Q: What does optB88-vdW//rev-vdW-DF2 give for the reaction Al(CH3)3* + RhCl(CO)2* → Al(CH3)3Cl* + Rh(CO)2* on Al/Rh-terminated RhAl(110) (remark: this method puts whole depositions too far uphill; a pose with a barely broken bond is lower)?
A: The reaction energy relative to isolated adsorbed species, without coadsorbate interactions is -0.24 eV.

Task: estimate the a collision-limit estimate on ωB97M(2)//PBE0-D3(BJ) result for the gas-phase reaction AlH3(NEtMe2) → AlH3 + NEtMe2 (remark: not checked against measurements).
Answer: log10(k∞,max/s⁻¹) at 200 °C 3.2, log10(k∞,max/s⁻¹) at 300 °C 5.7 and log10(k∞,max/s⁻¹) at 400 °C 7.5

Task: estimate the HSE06 on r²SCAN+rVV10 geometries result for o-HfO₂ (Pca2₁, polar) (polar-phase (001) in-plane lattice, ε∥ = 0%, this phase in its lowest-energy epitaxial orientation) (remark: not checked against measurements).
Answer: highest occupied electronic level measured from that of the polar Pca2_1 film, with energies lined up at the anions 0.00 eV and E_CBM − E_CBM(polar Pca21 film), aligned at the anions 0.00 eV

Q: What does transition-state theory on rev-vdW-DF2//r²SCAN+rVV10 give for methoxytrimethylsilane adsorbed on bare Mo(110) (1.12 nm² cell) (remark: this method missed its lab check on desorption)?
A: The Arrhenius activation energy for molecular desorption (250 °C) is 0.79 eV, the log10 k_des (k_des in s⁻¹) for desorption of the intact molecule at 150 °C is 8.5, the log10 k_des (k_des in s⁻¹) for desorption of the intact molecule at 250 °C is 10.4, the log10 k_des (k_des in s⁻¹) for desorption of the intact molecule at 350 °C is 11.6 and the log10 k_des (k_des in s⁻¹) for desorption of the intact molecule at 450 °C is 12.4.

Task: estimate the DD-r²SCAN result for a Hg-for-Al substitution in alpha-Al₂O₃ (most stable configuration of each charge state) (remark: not checked against measurements).
Answer: Ω_rel for q = +1 with EF at the valence-band maximum 11.4 Å³ and relaxation volume in charge state +1 with the Fermi level at the conduction band minimum 19.4 Å³

Task: estimate the r²SCAN result for Si on Ga's site next to interstitial H in wurtzite GaN (P63mc) (charge 0, Cs symmetry, local vibrational mode: the 2nd highest of 11).
Answer: harmonic wavenumber ν̃ 1468 1/cm and ω_harm (defect H → D) 1066 1/cm

Task: estimate the ωB97M-V without VV10//ωB97X-D3(BJ) result for gaseous TiCpMe (name: (cyclopentadienyl)(methyl)titanium) (remark: not checked against measurements).
Answer: orientationally averaged static electronic polarizability 15.7 Å³

Task: estimate the rev-vdW-DF2 result for the band of the O-H stretch of weakly hydrogen-bonded OH bonded to Si (the higher in wavenumber of 2 such; one mode per cell) at the reacting site before the step O-MoCl4* + H2O → O-MoCl3(OH)* + HCl (earlier: MoCl5 binds at O-H and loses Cl as HCl) on SiO₂(101) (α-cristobalite, 4.9 single silanols/nm²) (lateral cell size 1.6 nm²) (remark: such values missed their lab check in r2SCAN+rVV10).
Answer: band position (harmonic approximation) 3540 1/cm

Q: What does LAK + Boltzmann transport give for CsCl-type NiAl(110) carrying a lone C adsorbate in every surface cell (surface cell area 93 Å²) (remark: the same calculation in r2SCAN missed its lab check on pure metals)?
A: The diffuse scattering fraction 1 - p (0 for specular scattering) is 0.624, the dρ/d(1/t) per surface in the thick-film limit, averaged over transport directions is 8.68 μΩ cm nm, the one surface's contribution to (ρ − ρ0)d in a thick film with current along [001] is 4.12 μΩ cm nm, the one surface's contribution to (ρ − ρ0)d in a thick film with current along [11̄0] is 13.27 μΩ cm nm, the diffuse scattering cross section per defect is 36.9 Å² and the defect-induced increase in the resistivity-thickness product, scaled to a defect density of 1 nm⁻² is 5.14 μΩ cm nm.

Q: What does PBE0-D3(BJ)//ωB97X-D3(BJ) give for the gas-phase dissociative ionization e⁻ + Zn(OH)(hfac) → Zn(hfac) + OH⁺ + 2 e⁻ (hfac: hexafluoroacetylacetonato) (remark: not checked against measurements)?
A: The reaction threshold energy from thermochemistry at 0 K is 16.91 eV.

Task: estimate the HSE06-D3(BJ)//r²SCAN+rVV10 result for the reaction BH3(g) → BH2* + H* (dissociative adsorption) at facing atoms of two dimer rows (bare Si and bare Si) on clean Si(001)-2×1 (2.36 nm² cell) (remark: not checked against measurements; the path was followed in a higher electronic state).
Answer: product energy referenced to the separated reactants -2.34 eV

Task: estimate the r²SCAN on HSE06 geometries result for Cl on C's site next to a vacancy of Si in 4H-SiC (P63mc) (4H polytype, charge +1, spin 1, on the hexagonal site of Si and the quasi-cubic site of C, about Cs symmetry, nucleus: C with 3 Si at 1.83 to 1.84 Å, with the most spin, mean of 2 alike).
Answer: site spin magnetisation (Voronoi-cell integration) 0.564 electrons

Task: estimate the detailed balance with unit sticking on rev-vdW-DF2 result for CH2CHOH adsorbed on Ir(111) (remark: this method missed its lab check on binding energies).
Answer: log10(k_des/s⁻¹) at 200 °C 2.7, log10(k_des/s⁻¹) at 300 °C 5.4 and log10(k_des/s⁻¹) at 400 °C 7.3

Q: What does rev-vdW-DF2 give for the reaction Ru(C2H5)Cp(CO)2* + O* → Ru(CH3CH)Cp(CO)2* + OH* on Ru(10-15) (remark: this method puts whole depositions too far uphill)?
A: The reaction energy relative to isolated adsorbed species, without coadsorbate interactions is -0.25 eV.

Task: estimate the ωB97X-D3(BJ) result for gaseous CBr2I2⁻ (doublet, anion of: dibromodiiodomethane).
Answer: θ(I–C–I) 109 degrees

Task: estimate the one-shot HSE06 on r²SCAN+rVV10 orbitals and geometries result for a freestanding rutile-type GeO₂ (P42/mnm) nanosheet with (101) faces and a thickness of 6 cation layers ((2×1) surface cell of 46 Å², 2 H₂O adsorbed per side) (remark: not checked against measurements).
Answer: energy above the bulk rutile polymorph (P42/mnm) plus free H₂O at 0 K 139.8 meV per cation

Task: estimate the DD-RSH-CAM result for an interstitial Cu atom in zinc-blende CdS (F4̄3m, No. 216) (remark: a lower state may be missing; this method missed its lab check).
Answer: upper limit of the stable charge-state range 2 e and lowest thermodynamically stable charge state 0.00 e

Q: What does DD-PBE0 give for H_i in low-density a-InGaZnO₄ (ρ = 4.75 g/cm³) (N = 168 atoms, sample 5, EF − E_CBM = 0, with respect to ½H₂) (remark: a learned potential made the glass; not checked against measurements)?
A: The lowest defect formation energy over all sites, charge state +1 is -0.24 eV, the lowest formation energy over sites at charge -1, considering only hydride configurations at -1 is -0.55 eV and the most-stable-site formation energy (charge -1, OH plus two adjacent trapped electrons) is -0.77 eV.

Q: What does rev-vdW-DF2//r²SCAN+rVV10 give for SiCl4 adsorbed on bare GaSb(110) (coverage 0.63 per nm², intact) (remark: the same calculation in r2SCAN+rVV10 missed its lab check)?
A: The E_ads (negative for stable adsorption) is -0.36 eV.

Q: What does r²SCAN give for H interstitial migration in cubic Y₂O₃ (path: the lowest for long-range travel, charge +1) (remark: not checked against measurements)?
A: The ΔP_min, lowest principal value of the transition-state elastic dipole tensor less the orientational average of the ground-state one (P > 0 for expansion) is -4.0 eV, the middle principal value of the elastic dipole difference between the transition state and the orientational average of the ground state, positive for expansion is -0.5 eV and the highest principal value of the activation elastic dipole tensor (saddle point minus orientation-averaged ground state, positive for expansion) is 6.5 eV.

Task: estimate the r²SCAN-D4//ωB97X-D3(BJ) result for the gas-phase dissociative ionization e⁻ + n-C4F9 → n-C3F7⁺ + CF2 + 2 e⁻ (parent molecule: nonafluorobutyl radical) (remark: not checked against measurements).
Answer: reaction threshold energy from thermochemistry at 0 K 11.54 eV

Q: What does transition-state theory on optB88-vdW//r²SCAN+rVV10 give for the reaction RuO4 → RuO3* + O* at a full inhibitor layer of benzenethiol (bound by PhSH → C6H5S* + ½ H2; 5.4 per nm²) on clean Cu(111) (1.48 nm² slab cell, gas phase at 10 Pa) (remark: not checked against measurements; from a constrained structure, not a true saddle; the adsorbed precursor is ionized, so this holds only at about one per cell; the top may be a constrained point on the way into the layer; with estimated vibrations)?
A: The decadic logarithm of the rate coefficient in s⁻¹ for reaction out of the adsorbed state at 250 °C is -26.4.

Q: What does optB88-vdW//rev-vdW-DF2 give for Mo(N(CH3)2)4 adsorbed on Mo/Si-terminated tetragonal MoSi2(110) (remark: the same calculation in rev-vdW-DF2 missed its lab check)?
A: The adsorption energy (negative values indicate binding) is -4.09 eV and the energy of formation from Mo(s), CH₄(g), NH₃(g) and H₂(g) is 4.74 eV.

Task: estimate the PBE0-D3(BJ)//ωB97X-D3(BJ) result for the BClI⁺ + I + 2e⁻ channel in electron ionization of gaseous BClI₂ (remark: not checked against measurements).
Answer: reaction threshold energy from thermochemistry at 0 K 10.49 eV